First-principles data

PBE predicts that a neutral Cu interstitial in α-quartz SiO2 (P3121) (27-atom cell) has a net spin moment of the cell of 0.926 μB and a largest spin moment on one atom of 0.233 μB.

AM05 predicts that F on the O site (F$_{\mathrm{O}}$) (site 1 of 2) in YSi$_2$NbO$_8$ (I-4) (on 1 of 16 sublattice sites) has a net spin moment of the cell of 1 μB and a largest spin moment on one atom of 0.523 μB.

PBEsol predicts that the neutral W vacancy (V$_{\mathrm{W}}$) (next to 6 Se) in ordered WS$_{0.5}$Se$_{1.5}$ (P3m1) (24 atoms/cell) (remark: doubtful: the moment doesn't fit the electron count, so bands are partly filled on this k-mesh) has a net spin moment of the cell of 0.750 μB and a largest spin moment on one atom of 0.086 μB.

PBEsol predicts that a neutral In-on-Mn antisite in MnIn2O4 (Fd-3m) (28-atom cell) (remark: doubtful: the moment doesn't fit the electron count, so bands are partly filled on this k-mesh) has a net spin moment of the cell of 5.153 μB and a largest spin moment on one atom of 4.372 μB.

PBE predicts that a neutral Sb vacancy in CoSb3 (Im-3) (32-atom cell) (remark: doubtful) has a net spin moment of the cell of 1.003 μB.

r²SCAN gives a neutral Ga-on-As antisite (next to 1 Al and 3 In) in In2GaAlAs4 (R3m) (32-atom cell) (remark: doubtful) a net spin moment of the cell of 0.169 μB and a largest spin moment on one atom of 0.024 μB.

LDA gives the neutral Ga vacancy (V$_{\mathrm{Ga}}$) (3-fold site) in Ga$_2$CS (R3m) (28 atoms/cell) (remark: doubtful) a net spin moment of the cell of 1 μB.

PBE+D3(BJ) predicts that Cu on the Zn site (Cu$_{\mathrm{Zn}}$) (site 2 of 2) in ordered Mg$_{0.5}$Zn$_{0.5}$O (P3m1) (on 1 of 8 sublattice sites) has a net spin moment of the cell of 1 μB and a largest spin moment on one atom of 0.569 μB.

LDA gives In substituting for Mg (4-fold site) in Mg2Hf3O8 (P63mc) (1 in 4) (remark: doubtful) a net spin moment of the cell of 0.001 μB and a largest spin moment on one atom of 0.000 μB.

PBE predicts that Pb substituting for Al in AlP (I-4m2) (under -2% of biaxial strain in the (001) plane, 1 in 16) (remark: doubtful: the moment doesn't fit the electron count, so bands are partly filled on this k-mesh) has a net spin moment of the cell of 0.774 μB and a largest spin moment on one atom of 0.092 μB.

AM05 gives the neutral Sc vacancy (V$_{\mathrm{Sc}}$) in ScInO$_3$ (R32) (40 atoms/cell) a net spin moment of the cell of 3 μB and a largest spin moment on one atom of 0.380 μB.

PBEsol predicts that Al substituting for Ge (site 1 of 2) in Ge3Si3N8 (C2) (1 in 6) (remark: doubtful) has a net spin moment of the cell of 0.399 μB and a largest spin moment on one atom of 0.074 μB.

PBEsol gives a neutral Se vacancy (site 1 of 2) in Pb4Se3Te (R-3m) (32-atom cell) (remark: doubtful) a net spin moment of the cell of 0.187 μB and a largest spin moment on one atom of 0.013 μB.

r2SCANh predicts that Si on the Sb site (Si$_{\mathrm{Sb}}$) in In$_3$P$_2$Sb (P3m1) (on 1 of 4 sublattice sites) (remark: doubtful) has a net spin moment of the cell of 0.000 μB and a largest spin moment on one atom of 0.000 μB.

HSEsol predicts that a neutral W vacancy (site 3 of 3) in W3MoSe8 (Pmm2) (24-atom cell) (remark: doubtful) has a net spin moment of the cell of 0.000 μB.

PBE+D3(BJ) predicts that the neutral Al vacancy (V$_{\mathrm{Al}}$) (site 1 of 3) in ordered Ga$_{0.25}$Al$_{0.75}$N (P3m1) (32 atoms/cell) has a net spin moment of the cell of 0.999 μB and a largest spin moment on one atom of 0.393 μB.